Computed values

1. cubic LiRuPdIn (#216): PET-OMat-S (machine-learned potential) Voigt–Reuss–Hill shear modulus 40.24 GPa, aggregate Young's modulus Y (VRH) 108.2 GPa, elastic stiffness coefficient c11 145.8 GPa, elastic stiffness coefficient c12 100.8 GPa, elastic stiffness coefficient c44 59.35 GPa, Hill-averaged Poisson ratio 0.344
2. tetragonal In₅P₃As₂ (#119): PET-OMat-S (machine-learned potential) Voigt–Reuss–Hill shear modulus 28.81 GPa, aggregate Young's modulus Y (VRH) 73.25 GPa, elastic stiffness coefficient c11 98.39 GPa, elastic stiffness coefficient c12 21.42 GPa, elastic stiffness coefficient c13 40.71 GPa, elastic stiffness coefficient c33 78.14 GPa
3. Rb2CaPbO4 (P2/m): SevenNet-l3i5 (machine-learned potential) Voigt–Reuss–Hill shear modulus 35.38 GPa, aggregate Young's modulus Y (VRH) 89.94 GPa, highest zone-center phonon frequency of the computed cell 448.3 cm⁻¹, Hill-averaged Poisson ratio 0.271, longitudinal wave speed c_L in a polycrystal 4.442 km/s, polycrystalline shear wave velocity 2.490 km/s
4. trigonal HfTi₂VN₄ (#156): MACE-MPA-0 (machine-learned potential) Voigt–Reuss–Hill shear modulus 150.0 GPa, aggregate Young's modulus Y (VRH) 376.6 GPa, elastic stiffness coefficient c11 491.1 GPa, elastic stiffness coefficient c12 145.6 GPa, elastic stiffness coefficient c13 132.3 GPa, elastic stiffness coefficient c33 505.6 GPa
5. TaPd (P4/mmm): SevenNet-l3i5 (machine-learned potential) Voigt–Reuss–Hill shear modulus 45.22 GPa, aggregate Young's modulus Y (VRH) 126.4 GPa, elastic stiffness coefficient c11 248.4 GPa, elastic stiffness coefficient c12 170.4 GPa, elastic stiffness coefficient c13 185.3 GPa, elastic stiffness coefficient c33 283.6 GPa
6. triclinic H₂AlCl₅ (#1): rVV10 Voigt–Reuss–Hill shear modulus 4.98 GPa, aggregate Young's modulus Y (VRH) 12.47 GPa, Hill-averaged Poisson ratio 0.254
7. YTiPO (P4/nmm): SevenNet-l3i5 (machine-learned potential) Voigt–Reuss–Hill shear modulus 34.76 GPa, aggregate Young's modulus Y (VRH) 92.45 GPa, elastic stiffness coefficient c11 134.7 GPa, elastic stiffness coefficient c12 72.42 GPa, elastic stiffness coefficient c13 62.44 GPa, elastic stiffness coefficient c33 151.3 GPa
8. monoclinic Ba₄Y₃LuO₁₀ (#8): DFT (PBEsol) Voigt–Reuss–Hill shear modulus 42.63 GPa, aggregate Young's modulus Y (VRH) 110.7 GPa, highest zone-center phonon frequency of the computed cell 642.6 cm⁻¹, enthalpy of mixing ΔH_mix from the Ima2 end members Ba₂Lu₂O₅ and Ba₂Y₂O₅ -1.472 meV atom⁻¹, Hill-averaged Poisson ratio 0.298, longitudinal wave speed c_L in a polycrystal 5.003 km/s